Crystal; Case; Method; Remark; Result
splitting of surface-bound HCHO into surface-bound CH₂ and one O adatom on Ru(0001) with C6H5C2H5 preadsorbed at an areal density of 1.3 nm⁻²; 1.59 nm² cell, PhEt: ethylbenzene; RPBE//rev-vdW-DF2; -; "activation barrier from the adsorbed reactant 0.87 eV; reverse activation barrier from the separately adsorbed products 1.94 eV"
CH₃CH₂OH* → CH₂CH₂OH* + H* on Mo(110) precovered with 10.7 O/nm²; lateral cell area: 1.12 nm²; r²SCAN+rVV10//rev-vdW-DF2; "the same calculation in rev-vdW-DF2 missed its lab check on clean surfaces' barriers; the layer has a lower arrangement that the search missed; the layer rearranges into a higher form than its reference, and a lower one may exist"; "activation barrier from the adsorbed reactant 1.05 eV; energy of the transition state less that on the clean surface, both relative to the gas 0.15 eV"
reaction Ir(C2H4)2(Cp)* → Ir(cyclo[CCHCHCHCH])(C2H4)2* + H* on Ir(111) precovered with 1.2 (Cp) per nm²; lateral cell area: 1.61 nm²; RPBE//rev-vdW-DF2; the reactant is unbound in this method, so this means little; activation barrier from the adsorbed reactant 0.60 eV
the reaction CC(O)CHC(CF)O* → CC(O)CHC(C)O* + F* on Al/Cu-terminated η2-CuAl(001) (axes b < c < a); -; optB88-vdW//rev-vdW-DF2; "the same calculation in rev-vdW-DF2 missed its lab check; the surface itself rearranges"; activation barrier from the adsorbed reactant 0.09 eV
formation of cyclo[CH₂CH₂CH₂CH₂CH]* and H* from cyclo[CH₂CH₂CH₂CH₂CH₂]* on the Rh(100) facet; -; RPBE//rev-vdW-DF2; the reactant is unbound in this method, so this means little; activation barrier from the adsorbed reactant 0.68 eV
O-transfer step from adsorbed CCHCHCO to the Pt(111) surface, CCHCHCO* → CCHCHC* + O*; -; r²SCAN+rVV10//rev-vdW-DF2; the same calculation in rev-vdW-DF2 missed its lab check; activation barrier from the adsorbed reactant 2.45 eV
the reaction H2* → 2 H* on Si-terminated C54-TiSi2(111) precovered with 17.6 H per nm²; 1.36 nm² cell; RPBE//rev-vdW-DF2; "the surface itself rearranges; the layer has a lower arrangement that the search missed; the barrier may be too high, as the path starts above the reactants' lowest state; the layer rearranges into a higher form than its reference, and a lower one may exist; the search may have missed a lower arrangement of the layer; may include a further rebuilding of the surface; DFT didn't follow the whole path"; "activation barrier from the adsorbed reactant 0.69 eV; reverse activation barrier from the separately adsorbed products 0.84 eV"
the reaction Al(hfac)I2* → Al(hfac)I* + I* on Al/Cu-terminated θ-CuAl2(101); hfac: hexafluoroacetylacetonate; r²SCAN+rVV10//rev-vdW-DF2; the same calculation in rev-vdW-DF2 missed its lab check; "activation barrier from the adsorbed reactant 0.10 eV; energy of the transition state relative to the gas-phase reactant -1.97 eV"